Computed values

| compound | space group | case | theory | remark | result |
|---|---|---|---|---|---|
| monoclinic BaSeS | Cc, monoclinic | - | PBE+D3 | - | electron effective mass m* 0.30 m_e |
| Nb2W3Mo2 | C2/m | (001) surface, 14.0 Å film | DFT (PBEsol) | - | density of states within about 0.2 eV of the Fermi energy 0.706 states/eV per atom |
| monoclinic MgMnS₂ | Cm, monoclinic | (010) surface, 3.6 Å thick film | DFT (PBE) | not the ground state | magnetization M 1.2 μB per atom |
| monoclinic Cd₂GeSiO₆ | P2₁/c, monoclinic | - | MACE-MPA-0 (machine-learned potential) | - | elastic-constant Debye temperature T_D 593.9 K |
| orthorhombic TiRuO₄ | Cmmm, orthorhombic | - | HSE06 hybrid DFT | - | maximum spin magnetic moment on a single atom 1.211 μB |
| orthorhombic HfZrTi₂O₈ | C222, orthorhombic | - | DFT (PBEsol) | - | direction-averaged optical dielectric constant 5.508; polarization-averaged long-wavelength refractive index 2.347 |
| Y2Sc3InN6 | C2/m | - | PET-OMat-S (machine-learned potential) | - | volume 13 A^3/atom |
| InGaPSb | P3m1 | As substituting for P (next to 1 Ga and 3 In), 1 in 8 | DFT (PBEsol) | - | calculated energy gap between occupied and unoccupied states 0.000 eV |